Simulation summary

Y2Ni2Ga intermetallic (Immm), +0.75% biaxial strain in the (001) plane
functional: r2SCAN meta-GGA
volume: 18.5 Å³ per atom

lead cadmium telluride Pb3CdTe4 (P4/mmm)
functional: DFT-LDA
remark: doubtful: it includes the strain energy of another functional's geometry
formation energy: -0.27 eV per atom

Ag2Co5 (I4/mmm)
functional: MACE-MPA-0 (machine-learned potential)
bulk modulus: 131 GPa

Cd3HgSb4As4 (R3m), +4.5% biaxial strain in the (0001) plane
functional: HSE06 hybrid DFT
calculated band gap: 0.00 eV